At the HSE06 on r²SCAN geometries level, an O atom (bonded to 2 Ga and 1 Zn; 3.98 Å from the defect) at an O vacancy (charge 0; the missing O was bonded to 2 In and 1 Ga; nearest metals In at 1.5 Å, Ga at 1.7 Å, In at 2.5 Å, Zn at 3.2 Å and In at 3.5 Å) in InGaZnO$_{4}$ (amorphous, low density, 5.53 g/cm³) (remark: such values missed their lab check; a learned potential made the glass) shows a quadrupole coupling C_Q of ¹⁷O of 5.02 MHz.